Compound & Symmetry & Case & Functional & Remark & Result \\
\hline
InSb$_{5}$Te$_{9}$ & #156 & - & vdW-DF3-opt1 & - & formation energy -0.1 eV per atom \\
MgPb$_{3}$S$_{4}$(11$\bar{2}$0) surface & #166 & 6.1 Å slab & GGA-PBEsol & - & surface energy 0.6 J/m² \\
Sc3ZnGa2 & P4/mmm & Hg substituting for Ga, 1 in 8 & AM05 & - & density of states within about 0.4 eV of the Fermi level 0.642 states/eV per atom \\
Li$_{5}$ReN$_{4}$(010) surface & #59 & 10.0 Å slab & HSE & - & electron affinity 1.4 eV \\
BaRhBiO6 & P312 & neutral Ba interstitial, 27-atom cell, from the pure elements & SCAN+rVV10 & doubtful: it includes the strain energy of another functional's geometry & formation energy -4.9 eV \\
MgZn$_{2}$Te$_{3}$(010) surface & #9 & 19.8 Å slab & HSE & - & mean distance to the nearest neighbour 2.662 Å; distance between the film's outermost nuclei 18.08 Å; shortest distance between two atoms 2.587 Å \\
SnGe$_{7}$ & #12 & neutral vacant Ge site (site 5 of 5), 32 atoms/cell & GFN1-xTB (tight binding) & doubtful: a label or description may not fit the structure that was computed & density of states within about 0.4 eV of the Fermi level 0.285 states/eV per atom \\
Mg2SnSiP4 & I-4 & - & r²SCAN & - & formation energy -0.5 eV per atom \\